optB88-vdW//rev-vdW-DF2 predicts that the reaction CO* → C* + O* on Ru(10-15) precovered with 8.9 CO per nm² (1.35 nm² cell) (remark: the same calculation in rev-vdW-DF2 missed its lab check on clean surfaces' barriers; the layer rearranges into a higher form than its reference, and a lower one may exist; the search may have missed a lower arrangement of the layer; any barrier to entering the layer is left out) has a transition-state energy referenced to the vapour-phase reactant of -0.38 eV. PBEsol (partly with r2SCAN force constants) + T-matrix and Boltzmann transport gives carbon-site hafnium in 3C-silicon carbide (q = +2, Hf relaxed into a vacancy–Hf_i-like complex, phonon–electron scattering omitted, n<sub>def</sub> = 1 × 10^20 cm^-3) (remark: the same calculation in r2SCAN missed its lab check on dopants that give free carriers; the defect's scattering is probably a little low; may not be converged in the phonon mesh; from a small supercell, whose images affect the defect strongly) a lattice thermal conductivity κ<sub>L</sub> at room temperature for a boundary mean free path of 20 nm of 22.5 W/m-K, a lattice thermal conductivity κ<sub>L</sub> at room temperature for a boundary mean free path of 100 nm of 38.3 W/m-K and a lattice thermal conductivity κ<sub>L</sub> at room temperature for a boundary mean free path of 1000 nm of 52.1 W/m-K. r2SCAN + T-matrix and Boltzmann transport predicts that nitrogen-site selenium in beta-silicon nitride (N 2c site on the threefold axis, +1 charge state, free-carrier scattering neglected, defect concentration 1 × 10²⁰ cm⁻³) (remark: this method missed its lab check on dopants that give free carriers; the defect's scattering is probably a little low; this method makes the pure crystal's conductivity far too high) has an average phonon-defect scattering rate at 2 THz of 1.6 ns⁻¹, an average phonon-defect scattering rate at 3 THz of 32 ns⁻¹, an average phonon-defect scattering rate at 4 THz of 280 ns⁻¹, an average phonon-defect scattering rate at 6 THz of 130 ns⁻¹, an average phonon-defect scattering rate at 8 THz of 100 ns⁻¹ and an average phonon-defect scattering rate at 12 THz of 110 ns⁻¹. LAK with a full core hole on r2SCAN geometries gives an O atom (neighbours Ga at 1.83 Å (which has 4 O), Zn at 1.98 Å (5 O), In at 2.04 Å (5 O)) in amorphous InGaZnO<sub>4</sub> (a-InGaZnO<sub>4</sub>) (defect-free quenched configuration #3, spectral broadening 1 eV, measured ZnO peak used as the energy calibration standard) (remark: such values missed their lab check; a learned potential made the glass) a rising-edge energy at 0.25 Mb in the O K-edge absorption spectrum of 531.64 eV, a centre of gravity of the oxygen K-edge X-ray absorption spectrum over 528–548 eV of 538.45 eV, an O K-edge XANES peak energy (peak 1 of 5) of 535.0 eV, a position of the 2nd of 5 oxygen K-edge absorption peaks of 538.2 eV, an energy of the 3rd of 5 peaks in the O K-edge XAS spectrum of 541.3 eV and an O K-edge XANES peak energy (peak 4 of 5) of 544.2 eV. DFT (r2SCAN) gives an In atom (with a share of the trapped electrons; neighbours O at 2.09, 2.17, 2.31, 2.42 and 2.45 Å; nearest metal In at 3.03 Å; 1.65 Å from the defect) at an O vacancy (charge 0; the missing O was bonded to 2 In and 1 Ga; nearest metals In at 1.5 Å, In at 1.6 Å, Ga at 2.9 Å, Ga at 3.1 Å and In at 3.4 Å) in amorphous mixed oxide of indium, gallium and zinc in the atomic proportions 3:1:2 (remark: not checked against measurements; a learned potential made the glass; it may ionize in a larger cell; includes a lasting rearrangement of the glass; with the core hole its sign may differ) an In 1s binding energy shift in the initial-state approximation, relative to the In mean in the pristine film of 0.34 eV and an initial-state ΔBE(In 1s) vs. the same atom without the defect of -0.09 eV. ωB97M-V//ωB97X-D3(BJ) gives gaseous TiBr2 (name: titanium dibromide) a Ti 3d character of the orbital vacated on vertical ionization of 61 %, a Ti 4s character of the orbital vacated on vertical ionization of 30 %, a Br 4p character of the orbital vacated on vertical ionization of 5 % and a root-mean-square orbital radius r<sub>rms</sub> of the electron removed by vertical ionization of 1.4 Å. ωB97M-V/SMD//B3LYP-D4 predicts that aqueous InCl2(H2O)-NH2 (before any attack on the bond shown by the dash, its lowest tautomer has a proton moved) has a Wiberg bond index of the In–N bond to the leaving group of 0.40, a central In atomic charge (IAO) of 1.39 e, an IAO charge q(N) of the leaving atom of -0.82 e, an ε<sub>HOMO</sub> of -10.708 eV and an ε<sub>LUMO</sub> (orbital may be diffuse) of 0.014 eV. ωB97X-D3(BJ) predicts that gaseous BMe2(OtBu)⁺ (doublet, cation of: (tert-butoxy)dimethylborane) has a net Hirshfeld charge on the B atom of 0.31 e, a Hirshfeld charge q of the least positively charged methyl ligand of 0.17 e, a maximum Hirshfeld charge on a single methyl ligand of 0.22 e, a Hirshfeld (stockholder) charge of the t-butoxy moiety of 0.30 e, a net Hirshfeld spin population at the B site of 0.12 and a lowest integrated Hirshfeld spin density on a single CH3 ligand of 0.24. transition-state theory on rev-vdW-DF2//r2SCAN+rVV10 predicts that the reaction SiHCl3(g) → SiHCl2* + Cl* (dissociative adsorption; the two halves go to the two atoms of one dimer) at whichever two nearby dimer atoms give the lowest path (bare Si and bare Si) on clean Si(001)-2×1, strained by −3.0% in its plane (2.22 nm² cell) (remark: r2SCAN+rVV10 missed its lab check on barriers) has a log10 of the number of barrier crossings per second per free site from the gas at 1 Torr, 400 °C of 1.9, a log10 of the number of barrier crossings per second per free site from the gas at 1 Torr, 600 °C of 1.8, a log10 of the number of barrier crossings per second per free site from the gas at 1 Torr, 800 °C of 1.8, a log10 of the number of barrier crossings per second per free site from the gas at 1 Torr, 1000 °C of 1.7, a common logarithm of the rate constant in s⁻¹ for the adsorbed reactant to cross the barrier at 400 °C of 10.3 and a common logarithm of the rate constant in s⁻¹ for the adsorbed reactant to cross the barrier at 600 °C of 10.6. LAK on r2SCAN geometries predicts that an In atom (bonded to 4 O; to 5 O without the defect; 3.84 Å from the defect) at an O vacancy holding one H (charge +1; as H on metal; the missing O was bonded to 1 In, 1 Ga and 2 Zn; nearest metals Ga at 1.7 Å, Zn at 2.1 Å, In at 2.5 Å, Zn at 2.8 Å and Zn at 3.5 Å) in amorphous In-Ga-Zn oxide (In:Ga:Zn = 4:2:3) (remark: such values missed their lab check, which had only other elements; a learned potential made the glass) has a ¹¹⁵In quadrupolar coupling constant C_Q of 265 MHz. r2SCAN+rVV10 with HSE06 band edges gives interstitial W in h-BN in P63/mmc (remark: a lower state may be missing; a charge may not be stable) a maximum stable charge state of 3 e. PBEsol ΔSCF on r2SCAN+rVV10 geometries gives an Al atom (in C6H19AlN3; bonded to 3 N, and to O of the surface) of reacted Al(NMe2)3 (turned into C6H19AlN3 (with H from the slab, on Al and O)) on amorphous Al<sub>2</sub>O<sub>3</sub> surface with OH at an areal density of 7.2 nm⁻² (adsorption density 0.90 nm⁻²) (remark: not checked against measurements; one small patch, and a learned potential made the glass; the surface is metastable, as it has a lower form; other products may be lower) a core-level Al 2p3/2 binding-energy shift (relative to Al bonded to 3 N in gaseous Al(NMe2)3) of 0.49 eV. harmonic transition-state theory on rev-vdW-DF2 predicts that breakdown of Hf(HCl)(NH<sub>2</sub>)Cl<sub>3</sub> already adsorbed on Hf/N-terminated HfN(100) into Hf(NH<sub>2</sub>)Cl<sub>3</sub>* and HCl* (remark: this method missed its lab check on barriers; the program warned about an electronic state; freeing the products takes more than this barrier; a reactant or product has no intact minimum) has a base-10 logarithm of the forward reaction rate constant in s⁻¹ at 200 °C of 10.2, a base-10 logarithm of the forward reaction rate constant in s⁻¹ at 300 °C of 10.6 and a base-10 logarithm of the forward reaction rate constant in s⁻¹ at 400 °C of 10.8. PBE0-D3(BJ)//ωB97X-D3(BJ) gives Ba⁺ production in the gas phase through e⁻ + BaO → Ba⁺ + O + 2e⁻ (remark: not checked against measurements) a thermochemical threshold at 0 K of 10.83 eV. HSE06 on r2SCAN geometries gives an O atom (bonded to 2 In and 2 Ga; 3.81 Å from the defect) at an O vacancy holding one H (charge +1; as H on metal; the missing O was bonded to 1 In and 2 Ga; nearest metals Ga at 1.7 Å, Ga at 1.9 Å, In at 2.2 Å, Ga at 3.4 Å and In at 3.4 Å) in amorphous In-Ga-Zn oxide (In:Ga:Zn = 1:4:1) (remark: such values missed their lab check; a learned potential made the glass) an electric quadrupole coupling constant C_Q of the O-17 nucleus of 2.15 MHz. ωB97X-D3(BJ) predicts that gaseous InHEt⁺ (singlet, cation of: ethylhydridoindium) has a net Hirshfeld charge on the In atom of 0.95 e, a net Hirshfeld charge on the single-atom hydrogen ligand of the central indium of -0.04 e and a total Hirshfeld charge of the C₂H₅ ligand of 0.08 e. HSE06-D3(BJ)//r2SCAN+rVV10 predicts that the reaction O-H* + Ru(acac)3 → O-Ru(acac)2* + Hacac (Ru(acac)3 = tris(acetylacetonato)ruthenium) on native oxide of tungsten, modeled as amorphous WO<sub>3</sub> with 4.1 OH per nm² (A = 1.46 nm² per cell) (remark: r2SCAN+rVV10 missed its lab check on barriers; a higher saddle may lie on the way; an unconfirmed saddle; one patch of a glass that a learned potential made) has an energy barrier with respect to the adsorbed state of 0.49 eV and a transition-state energy referenced to the reactants at infinite separation of -0.97 eV. ωB97M(2)//PBE0-D3(BJ) gives the gas-phase reaction ZnH(NEtMe) → Zn(NEtMe) + H a bond dissociation enthalpy, ΔH_298 of 346.0 kJ mol⁻¹. B3LYP-D4/C-PCM with no outer waters predicts that [Ir(OH)<sub>5</sub>(H<sub>2</sub>O)]²⁻(aq) (singlet with an octahedral ligand arrangement) has a minimum iridium–oxygen bond length to an OH ligand of 2.032 Å, a length of the longest iridium–hydroxide bond of 2.084 Å and an Ir–OH₂ distance of 2.152 Å. harmonic transition-state theory on r2SCAN+rVV10//rev-vdW-DF2 gives the conversion of adsorbed Ir(CH<sub>2</sub>CHCH<sub>2</sub>)<sub>3</sub> and adsorbed hydrogen into adsorbed Ir(CH<sub>2</sub>CHCH<sub>2</sub>)<sub>2</sub> and adsorbed CH<sub>3</sub>CHCH<sub>2</sub> on Al/Ir-terminated IrAl(110) (remark: the same calculation in rev-vdW-DF2 missed its lab check on barriers; a bond is so stretched that an adsorbate may be little more than its pieces; only an estimate, as no saddle converged) a common logarithm of the rate constant of the back reaction in s⁻¹ per site, at 300 °C and unit coverages of -18.0. PBEsol on r2SCAN geometries predicts that lithium on a lattice site in cubic tungsten in Im-3m, No. 229 (remark: not checked against measurements) has a dissolution energy of Li, referenced to bulk Li of 1.42 eV. harmonic transition-state theory on RPBE//rev-vdW-DF2 gives the surface reaction CH<sub>3</sub>C(CH<sub>2</sub>)N(ads) + O(ads) → CH<sub>3</sub>C(CH)N(ads) + OH(ads) on Co(0001) a log10 k<sub>fwd</sub> (s⁻¹ per site, unit coverages) at 200 °C of 2.2, a log10 k<sub>fwd</sub> (s⁻¹ per site, unit coverages) at 300 °C of 4.1, a log10 k<sub>fwd</sub> (s⁻¹ per site, unit coverages) at 400 °C of 5.5 and a common logarithm of the rate constant of the back reaction in s⁻¹ per site, at 300 °C and unit coverages of 6.4. RPBE//rev-vdW-DF2 gives the elementary step CHNH<sub>2</sub>* + * → CHNH* + H* on Rh(111) (remark: not checked against measurements) a reaction energy relative to isolated adsorbed species, without coadsorbate interactions of 0.01 eV. rev-vdW-DF2 on r2SCAN+rVV10 geometries predicts that the reaction Si-N + NH3 → Si-NH2 + H-N of one molecule with one Si-N bond in non-crystalline Si<sub>4</sub>O<sub>5</sub>N<sub>2</sub> (at one 1.84 Å bond picked for a low transition state and for a low product, with the attacked Si bonded to 3 O and 1 N, and the leaving N to 3 Si at angles of 110° and 142° to the bond) (remark: the same calculation in r2SCAN+rVV10 missed its lab check on reaction energies; a learned potential made the glass; the molecule falls apart with no barrier) has an overall reaction energy from the free gas molecule and guest-free glass to the product (negative if downhill) of -1.43 eV. hybrid DFT (HSE06) predicts that an O vacancy near the interface of amorphous HfO2 on amorphous SiO2 (2.7 Å into the amorphous HfO2 from interface 1, at a site bonded to 3 Hf) (remark: one site in one model) has a net spin magnetic moment in charge state +1 of 1 μ_B, a R<sub>min</sub>(Hf-Hf) across the vacancy (charge +1) of 3.48 Å and a largest Hirshfeld atomic magnetic moment, on Hf, in charge state +1 of 0.27 μ_B. LDA + Landauer transport predicts that the bcc V(110)/fcc Cu(111) interface (from bottom to top, interface supercell of 5:6 surface cells, strain no more than 1.9%, close-packed rows 19° off those of the crystal before) (remark: the same calculation in r2SCAN missed its lab check; an idealized interface; its magnetic state is unsure) has a RA_↑ of 1.65 fΩ m² and a spin-down channel area-specific resistance of 1.65 fΩ m². DFT (r2SCAN) gives orthorhombic intermetallic SrAu<sub>3</sub>In<sub>3</sub> in Pmmn, No. 59 (structure optimized with r2SCAN, axes chosen so that c > b > a) a product of bulk resistivity and electron mean free path for current along a, with constant mean free path of 14.3 ×10⁻¹⁶ Ω m², a b-axis ρ₀λ figure of merit in the constant-mean-free-path approximation of 18.1 ×10⁻¹⁶ Ω m², a c-axis ρ₀λ figure of merit in the constant-mean-free-path approximation of 24.3 ×10⁻¹⁶ Ω m² and a product of bulk resistivity and electron mean free path ρ<sub>0λ</sub> (constant λ, conductivity averaged over directions) of 18.0 ×10⁻¹⁶ Ω m². DFT (r2SCAN) gives cubic gallium arsenide in F-43m, No. 216 (under [111] uniaxial compressive stress) a relative volume change at 12% compressive strain of -6.8 %, a relative volume change at 14% compressive strain of -7.5 %, a relative volume change at 16% compressive strain of -8.5 % and a relative volume change at 18% compressive strain of -9.2 %. LAK gives h-Al<sub>2</sub>Ti (after r2SCAN structural relaxation, unit cell with a < c < b) an average carrier speed at the Fermi level of 5.14 ×10⁵ m/s. rev-vdW-DF2 gives an ordered monolayer of the phosphonic acid C2H7O3P (R-PO(OH)2 → RPO3H* + ½ H2, R = ethyl) on bare TiN(100) (4.48 molecules per nm², 2 per cell) (remark: this kind of calculation missed its lab check; such changes were mostly too negative) a change in work function after coating (Δφ) of 0.39 eV. r2SCAN + Boltzmann transport with a constant mean free path predicts that tetragonal intermetallic LuZnSn<sub>2</sub> in P4/nmm, No. 129 (after r2SCAN structural relaxation) (remark: this method missed its lab check) has an effective carrier density derived from the magnitude of the averaged Hall coefficient at 295 K of 2.29 ×10²² cm⁻³ and a Hall mobility per nanometre of carrier mean free path (T = 295 K) of 1.92 cm2/V·s. RPBE//rev-vdW-DF2 gives the elementary step COOH* → CO* + OH* on Si-terminated PtSi(011) (b < a < c setting) an activation energy (E<sub>a</sub>) relative to the adsorbed reactant state of 0.71 eV.